First-principles data

Formula  Symmetry  System  Theory  Remark  Result  observed
AgCuAl2  R3m  -  DFT-PBEsol  doubtful  average Fermi velocity 7.665 10⁵ m/s  -
Cr6PdPtN2  Fm-3m  -  DFT (LDA)  doubtful: the cell and its end members may not have kept one structure  ΔE_mix vs. Pm3̄m Cr₃PtN and Pm3̄m Cr₃PdN -0.630 meV per atom  -
BaAu2Si2  Fmmm  -  DFT-PBEsol  -  D(E) averaged from about 0.4 eV below to about 0.4 eV above EF 0.379 states/eV per atom; max. Γ phonon freq. (computed cell) 311.6 cm^-1  -
Hg2ZnSe2Te  I-4m2  -  DFT-HSE06  -  mean atomic volume 29.0 Å³/atom  -
In3Al3NP5  P3m1  +1.5% uniaxial strain along [1-100], other dimensions held  DFT-PBEsol  -  energy relative to the unstrained structure 1.941 meV per atom; longitudinal stress in uniaxial tension (+) or compression (−) 1.998 GPa  -
Cs₂NaNbSe₄  I4̄2m  -  DFT-PBEsol  -  static εr 8.4  -
ScLiSe2  R3m  -  DFT-r2SCAN  -  hole effective mass (harmonic mean over directions) 0.411 m_e  -
ZnO (zinc oxide)  -  (101̄0) biaxial strain, ε = +2.4%  DFT-PBEsol  -  computed lowest direct band-gap energy E_dir 0.584 eV  unstrained ZnO (P63mc): band gap = 3.44 eV (0 K, direct)